Crystal	Symmetry	System	Functional	Remark	Result
Au8CdCu5Zn2	Cm	far pair	SOGGA11	-	electronic density of states near the Fermi level (within about 0.4 eV) 0.289 states/eV per atom
Sb2AsTeS	C2/m	-	LDA	-	electronic density of states near the Fermi level (within about 0.4 eV) 0.105 states/eV per atom
tantalum molybdenum nitride (TaMoN)	P4/nmm	Re-for-Ta substitution (Re(Ta)), 1-in-8 replacement	optB88-vdW	-	electronic density of states near the Fermi level (within about 0.4 eV) 0.340 states/eV per atom
SrCu	Pnma	neutral Sr interstitial, 32-atom cell	r²SCAN+SOC	-	electronic density of states near the Fermi level (within about 0.4 eV) 0.564 states/eV per atom
Ca2YCu2	P4/mbm	Mn substituting for Cu, 1 in 12	r²SCAN+rVV10	-	electronic density of states near the Fermi level (within about 0.4 eV) 0.711 states/eV per atom; spin polarization near EF -4.44 %; maximum atom-resolved spin moment 4.090 μB
lanthanum nickel aluminum germanide (La2Ni3AlGe4)	P-4m2	Ga-for-Ge substitution (Ga(Ge)) (site 1 of 3), Ga doping level: 12.5%	PBEsol	-	electronic density of states near the Fermi level (within about 0.4 eV) 0.430 states/eV per atom
Fe3Ga2SiGe3	Cmcm	-	PBEsol	-	electronic density of states near the Fermi level (within about 0.4 eV) 0.443 states/eV per atom; excess enthalpy over a mechanical mixture of Cmcm Fe3Ga2Si4 and Cmcm Fe3Ga2Ge4 2.099 meV atom⁻¹
scandium rhodium copper silicide (ScRhCuSi2)	I-4m2	neutral Cu on the Rh site (Cu(Rh)), 25 atoms per supercell	LDA	-	electronic density of states near the Fermi level (within about 0.4 eV) 0.512 states/eV per atom
SrSnS2F	P4/nmm	neutral Sn vacancy (V(Sn)), 40 atoms per supercell	r2SCAN	-	electronic density of states near the Fermi level (within about 0.4 eV) 0.304 states/eV per atom
Ba2Au4Zn3Ga	P-4m2	-	rMS-RPBEl	-	electronic density of states near the Fermi level (within about 0.4 eV) 0.455 states/eV per atom
Sr-Zn compound Sr4Zn	Pm-3m	neutral Zn vacancy (V(Zn)), 35 atoms per supercell	PBEsol	-	electronic density of states near the Fermi level (within about 0.4 eV) 1.373 states/eV per atom
Y6Ge2BiTe3	C2/m	-	BEEF-vdW	-	electronic density of states near the Fermi level (within about 0.4 eV) 0.256 states/eV per atom
V4In2CN	P-3m1	-	r2SCAN	-	electronic density of states near the Fermi level (within about 0.4 eV) 0.750 states/eV per atom
Ca6O5F	C2/m	-	LDA	-	electronic density of states near the Fermi level (within about 0.4 eV) 0.190 states/eV per atom
Zr-Co-Ga compound Zr4CoGa	P4/mcc	-	PBEsol	-	electronic density of states near the Fermi level (within about 0.4 eV) 1.256 states/eV per atom
Mo3VSe4Te4	P3m1	-	rVV10	doubtful: the moment doesn't fit the electron count, so bands are partly filled on this k-mesh	electronic density of states near the Fermi level (within about 0.4 eV) 0.223 states/eV per atom; spin polarization near EF -16.29 %; maximum atom-resolved spin moment 0.865 μB
Sr2Rh2GeSi	P4mm	-	HSE06	-	electronic density of states near the Fermi level (within about 0.4 eV) 0.417 states/eV per atom
La2BiTe	I41/amd	neutral La interstitial, 32-atom cell	HSE06	-	electronic density of states near the Fermi level (within about 0.4 eV) 0.467 states/eV per atom
zirconium sulfide (Zr5S2)	C2/c	-	r²SCAN+SOC	-	electronic density of states near the Fermi level (within about 0.4 eV) 0.642 states/eV per atom
nickel silicide (Ni4Si)	I4/m	Zn-for-Ni substitution (Zn(Ni)), Zn doping level: 25%	v2-sregTM	-	electronic density of states near the Fermi level (within about 0.4 eV) 0.501 states/eV per atom
InAl3N3P	P3m1	As substituting for P, 1 in 4	HSE06	-	electronic density of states near the Fermi level (within about 0.4 eV) 0.052 states/eV per atom
Hf2CuAgGe4	P-4m2	-	r2SCAN	-	electronic density of states near the Fermi level (within about 0.4 eV) 0.353 states/eV per atom; excess enthalpy over a mechanical mixture of P4/nmm HfCuGe2 and P4/nmm HfAgGe2 20.48 meV atom⁻¹
iron boride (Fe3B4)	Immm	Ga-for-B substitution (Ga(B)) (9-fold site), 1-in-20 replacement	r²SCAN+rVV10	-	electronic density of states near the Fermi level (within about 0.4 eV) 0.440 states/eV per atom; spin polarization near EF -31.83 %; net magnetic moment of the simulation cell (spin only) 27.41 μB; maximum atom-resolved spin moment 2.221 μB
MgAgAs-type ErAuSn	-	neutral Er vacancy (V(Er)), 24 atoms per supercell	HSE06	-	electronic density of states near the Fermi level (within about 0.4 eV) 0.346 states/eV per atom; spin polarization near EF -6.82 %; net magnetic moment of the simulation cell (spin only) 21.56 μB; maximum atom-resolved spin moment 3.041 μB